Calculated properties

When Sr3MoO6 (space group P2_1/c) is calculated with HSE06 hybrid DFT, the a-axis length is 5.798 Å, the b lattice parameter is 6.051 Å and the cell parameter along the c axis is 10.14 Å. We ran r2SCAN meta-GGA on As_O (next to 6 Sr) in ordered Ba0.25Sr0.75O (space group Pm-3m) (1 in every 16 substituted) and found that its a-axis length is 5.356 Å, its average nearest-neighbor distance at the 6-coordinate dopant site is 2.906 Å and its atomic volume change ΔΩ/Ω_0 is 4.858 %.